Simulation summary

r2SCAN predicts that intermetallic TiCu<sub>4</sub>Sn in F-43m has a colour CIELAB (L*) of 84, a colour CIELAB (a*) of 2, a colour CIELAB (b*) of 3 and a colour CIELAB (C*) of 4.
r2SCAN predicts that zirconium tin antimonide (Zr<sub>8</sub>Sn<sub>2</sub>Sb) in C2/m has a colour CIELAB (L*) of 78, a colour CIELAB (a*) of 1, a colour CIELAB (b*) of 3 and a colour CIELAB (C*) of 3.
r2SCAN gives intermetallic V<sub>2</sub>Ir<sub>2</sub>Pd in P4/mbm a colour CIELAB (L*) of 81, a colour CIELAB (a*) of 1, a colour CIELAB (b*) of -1 and a colour CIELAB (C*) of 1.
r2SCAN predicts that antiperovskite Ca<sub>3</sub>SnN has a colour CIELAB (L*) of 48, a colour CIELAB (a*) of -11, a colour CIELAB (b*) of -14 and a colour CIELAB (C*) of 18.